Within RPBE on rescaled r2SCAN geometries, cleavage fracture on a (100) plane decorated with W_Ti substitutional defects in cubic TiN (Fm3̄m) (2.79 W per nm² or 1 per 4 primitive cells of the plane, neutral cell, cut between atomic planes 2.12 Å apart, with Ti and N outermost on both sides) (remark: not checked against measurements) is found to have a change in unrelaxed cleavage energy per W atom with respect to the pristine crystal of 0.17 eV, a maximum traction under rigid separation (estimated at the r2SCAN peak-traction opening) of 28.8 GPa and a relative change in peak traction compared with the pure crystal, estimated at the r2SCAN peak opening of 6.8 %.